Simulation summary

| Compound | System | Functional | Remark | QCC C_Q for Zn-67 [MHz] | EFG asymmetry parameter η |
|---|---|---|---|---|---|
| amorphous In-Zn oxide (In:Zn = 1:5) | Zn atom (bonded to 3 O; to 4 O without the defect; 1.78 Å from the defect) at an O vacancy (charge 0; the missing O was bonded to 4 Zn; nearest metals Zn at 1.6 Å, Zn at 1.8 Å, Zn at 1.8 Å, Zn at 2.2 Å and Zn at 2.7 Å) | r²SCAN | such values missed their lab check; a learned potential made the glass; it may ionize in a larger cell | 12.3 | 0.84 |